In DB (neighbors: 2 P, 1 O) near the HfO2/InP(001) interface (In-terminated InP), 0.9 Å into the InP from interface 2, the lower cation-terminated (001) face of InP against HfO2, total charge +1, reaction: In-H + H in a bond of the channel → bare In + H2 / r²SCAN (remark: one path at one site in one model; the bonds that change differ from those named; the products have a lower arrangement; not checked against measurements) / energy of the final configuration relative to an isolated uncharged dangling bond, H2 in vacuum and a hole at the valence-band maximum of InP -1.15 eV